Simulation summary

Task: estimate the PBE result for Fe3Co2Ni (P4/mmm, tetragonal).
Answer: net moment 2.05 μB per atom

Task: estimate the HSE06 result for TiPtSe2Te2 (P-3m1).
Answer: net moment 0.03 μB per atom